DFT results

At the DFT-PBEsol level, ZnLuGaSe₂STe [P1] shows a volume per atom of 26 Å³/atom.
According to rMGGAC, GaAlB₂N₄ [Amm2] has an electron band mass of 0.47 mₑ.
According to DFT-PBEsol, SrPdAg₄ [P6̄m2] (under biaxial strain of -1% in the (101̄0) plane) has a lowest zone-center optical phonon frequency (negative if imaginary) of 57.49 cm-1.
According to evGW0@r2SCAN, Cs₂BiOF₅ [I4mm] has a computed smallest direct gap of 5.607 eV.
At the PBEsol+U level, MgCd3Te4 [P-4m2] shows a volume per atom of 34 Å³/atom.
At the PET-MAD-S 1.6 (machine-learned potential) level, Ca₂SnGeP₄ [I4̄] (remark: without LO-TO splitting) shows an ω_max(Γ) of 381 cm-1.
According to DFT-r2SCAN, TaPO [P2₁/c] has a mean distance d_avg of the 4 nearest atoms from the P site of 2.575 Å.
According to DFT-PBEsol, Rb₂CuAgZn₂Se₄ [C2/m] (remark: doubtful) has a hole eff. mass (directional harmonic avg.) of 0.881 mₑ.
According to AM05, PdCuZn2 [Pmmn] has a DOS within ~0.4 eV of E_F of 0.298 states/eV per atom.
At the DFT-PBEsol level, ScAgSSe [Cm] (remark: without LO-TO splitting) shows an ω_max(Γ) of 300 cm-1.
At the DFT-r2SCAN level, MnCoSi4 [P4/mmm] shows a lowest zone-center optical phonon frequency (negative if imaginary) of 112.8 cm-1.
At the DFT-PBEsol level, CaAg₃Si₂ [P6/mmm] shows a volume per atom of 19 Å³/atom.